crystal & system & theory & remark & Gibbs energy rise at 25 °C (between the two points that set ωB97M-V's barrier) [kJ/mol] \\
\hline
the aqueous cleavage of the Zr-N bond of ZrF3-NH2 (a cluster model of the oxidised surface of a nitride of Zr) by H2O2 (keeping its O-O bond) & 3 further explicit waters, etchant at 1 mol/L, a path on which the metal first binds the new group & B3LYP-D4/C-PCM & this method missed its lab check; the metal has fewer neighbors than in many solids, so may react far more easily than its film; the metal may hold too few waters; ωB97M-V's barriers on metals are below measured ones & 54.7 \\
breaking of the Zn-S bond in a cluster model of ZnS, Zn(OH)(H2O)2-SH, on reaction with OH⁻ in the aqueous phase & 3 further explicit waters, etchant at 1 mol/L, hydrolysis & B3LYP-D4/C-PCM & this method missed its lab check; the metal has fewer neighbors than in many solids, so may react far more easily than its film; the metal may hold too few waters; ωB97M-V's barriers on metals are below measured ones & 63.2 \\
Si–Si bond rupture in aqueous medium with HF2⁻ as the etching species (silicon represented by the cluster SiH2(SiH3)–SiH3) & 2 further explicit waters, etchant at 1 mol/L, associative path & B3LYP-D4/C-PCM & this method missed its lab check & 115.4 \\
Ge-Ge bond oxidation of GeH(GeH3)2-GeH3 (germanium cluster model) by H2O2 with HF in aqueous solution & 3 further explicit waters, etchant at 1 mol/L, its parts already together, one-step oxidation & B3LYP-D4/C-PCM & this method missed its lab check; B3LYP-D4 and ωB97M-V disagree, so the saddle may be misplaced; ωB97M-V's barriers for Ge and SiGe are far above those from measured etch rates & 126.4 \\
acid hydrolysis of the Si–O bond in SiF3-OGa(OH)2(H2O) (gallium silicate cluster model) with H3O⁺ in aqueous solution & 3 further explicit waters, etchant at 1 mol/L, associative path & B3LYP-D4/C-PCM & this method missed its lab check; the metal has fewer neighbors than in many solids, so may react far more easily than its film; the metal may hold too few waters; forms with a further bridge, which can be much lower, were left out & 48.6 \\
HF-induced Ga–O cleavage of Ga(OH)2(H2O)–OSn(OH)3 in the aqueous phase (cluster representing an oxide of In, Ga, Zn or Sn, such as IGZO or ITO) & 3 further explicit waters, etchant at 1 mol/L, a path on which the metal first binds the new group & B3LYP-D4/C-PCM & this method missed its lab check; the metal has fewer neighbors than in many solids, so may react far more easily than its film; the metal may hold too few waters; ωB97M-V's barriers on metals are below measured ones; forms with a further bridge, which can be much lower, were left out & 31.9 \\
H3PO4 attack on a Sn(OH)3-OSn(OH)3 cluster representing SnO2 with Sn–O bond rupture in aqueous medium & 4 further explicit waters, etchant at 1 mol/L, a path on which the metal first binds the new group & B3LYP-D4/C-PCM & this method missed its lab check; rough, as its top isn't a saddle; the metal has fewer neighbors than in many solids, so may react far more easily than its film; the metal may hold too few waters; ωB97M-V's barriers on metals are below measured ones; forms with a further bridge, which can be much lower, were left out & 33.9 \\
Si–Si bond breaking by HF attack on SiF3-Si(OH)3 in water (cluster model for Si) & 3 further explicit waters, etchant at 1 mol/L, associative path & B3LYP-D4/C-PCM & this method missed its lab check & 100.1 \\
aqueous cleavage of the Sn-O bond of Sn(CH3)(OH)2-OSn(OH)2CH3 (a cluster model of a tin-oxo resist) by Cl⁻ & 3 further explicit waters, etchant at 1 mol/L, a path on which the metal first binds the new group & B3LYP-D4/C-PCM & this method missed its lab check; the metal has fewer neighbors than in many solids, so may react far more easily than its film; the metal may hold too few waters; ωB97M-V's barriers on metals are below measured ones; forms with a further bridge, which can be much lower, were left out & 33.8 \\
Si-C scission of SiF3-CH2NH2 by OH⁻ in water, modelling a low-k film before or after plasma exposure & 3 further explicit waters, etchant at 1 mol/L, associative path & B3LYP-D4/C-PCM & this method missed its lab check & 130.4 \\
the aqueous cleavage of the Si-O bond of Si(C(CH3)3)(CH3)2-OSiH3 (a cluster model of a silylated oxide or low-k film) by water & 3 further explicit waters, in pure water, direct path with no adduct & B3LYP-D4/C-PCM & this method missed its lab check & 165.6 \\
wet-chemical Ge-Si bond oxidation in SiGe (GeH(SiH3)2-SiH3 cluster) by aqueous H2O2 containing NH3 & 3 further explicit waters, etchant at 1 mol/L, its parts already together, multistep oxidation & B3LYP-D4/C-PCM & this method missed its lab check; ωB97M-V's barriers for Ge and SiGe are far above those from measured etch rates & 79.6 \\